DFT results

In the lab, ZnP2 (P43212) shows a formation enthalpy of -101.7 kJ/mol (tetragonal, 298 K). Within r2SCAN, α-ZnP2 (space group P43212) is found to have a ΔH_f of -0.33 eV per atom. Within r2SCAN, MnFeAl (space group P4/nmm) is found to have a mass density of 5.70 g/cm³, an E_compound − E_competing phases of 45 meV per atom, a cohesive energy of 4.02 eV per atom and a density of states at the Fermi level of 0.51 per eV per atom. Within r2SCAN, the (211) A15 Nb3Sb surface is found to have a vacuum work function of 3.80 eV. LaOBr (space group P4/nmm) was studied in r2SCAN, where its net spin moment equals 0.00 Bohr magnetons per atom.